DFT results

transition-state theory on optB88-vdW//r2SCAN+rVV10 (no better than guessing on published processes) gives the initial uptake of Mo(C6H6)2 after the inhibitor acetic acid (100 Pa; a full layer wherever it stays) on bare TiN(100) versus amorphous Al₂O₃ with 7.2 OH per nm² (precursor partial pressure 10 Pa) (remark: r2SCAN+rVV10 missed its lab check on sticking probabilities; first steps on ideal surfaces, not a film's selectivity; one patch of a glass that a learned potential made; the slab has a lower form; this approach missed its lab check on selectivity; uptake on Al2O3 is rough; uptake on TiN(100) is rough) a log10 of the uptake rate on TiN(100) over that on Al2O3 (150 °C) of -25.7, a log10 of the uptake rate on TiN(100) over that on Al2O3 (250 °C) of -21.3 and a log10 of the uptake rate on TiN(100) over that on Al2O3 (350 °C) of -18.1.